Calculated properties

Compound, Symmetry, Functional, Result
CeIrH3, Cmcm, r2SCAN, L* value 71; CIE 1976 a* coordinate 6; CIELAB b* 7; C* value in CIELAB color space 9
Zr-Cu compound ZrCu4, "I4/m, #87", r2SCAN, "ω_p 3.92 eV; r.m.s. Fermi speed 4.19 ×10⁵ m/s; ρλ 15.2 ×10⁻¹⁶ Ω m²; ħω_p,min 3.54 eV; largest principal value of ω_p 4.58 eV; resistivity scaling figure of merit ρλ for the best axis 11.3 ×10⁻¹⁶ Ω m²"
Ca-Pt-In-Sn compound CaPtInSn, "Cmc21, #36", r2SCAN, "absorption cross section per particle volume (C_abs/V) for a small sphere immersed in water, 400 to 700 nm 16 μm²/μm³; absorption cross section per particle volume (C_abs/V) for a small sphere immersed in water, 700 to 1350 nm 6.8 μm²/μm³"
Mg-In-Bi compound MgIn4Bi2, "Cmmm, #65", r2SCAN+rVV10, calculated band-gap energy (incl. SOC) 0.00 eV